Simulation summary

| Formula | Space group | System | Theory | Remark | Result |
|---|---|---|---|---|---|
| monoclinic ZrO₂ | P2₁/c | complex formed by Cl substituting for O and F substituting for O, charge 0, on the O site with 3 Zr at 2.05 to 2.16 Å, atom: F with 3 Zr at 2.16 to 2.32 Å, 5 O at 2.51 to 2.74 Å and 1 Cl at 2.59 Å, part of the defect | PBEsol ΔSCF on r2SCAN geometries | such values missed their lab check, which had only other elements | F 1s XPS chemical shift vs. F on the O site (q = +1) -0.49 eV |
| fluorinated m-HfO₂(001) with 7.6 bridging F/nm² | - | F atom (bonded to 2 Hf of the surface) of reacted NF3 (split into NO (with O from the slab, with no bond to the surface) and 3 × F (on Hf)), surface coverage 0.95 nm⁻² | r2SCAN ΔSCF on r2SCAN+rVV10 geometries | not checked against measurements; one of several forms of this termination; the surface is metastable, as it has a lower form; other products may be lower | F 1s binding energy shift relative to F bonded to N in gas-phase NF₃ -2.79 eV; F 1s binding-energy shift excluding final-state relaxation, relative to F bound to N in gaseous NF₃ -1.02 eV; final-state contribution to the F 1s core-level shift relative to F bonded to N in gas-phase NF₃ -1.77 eV |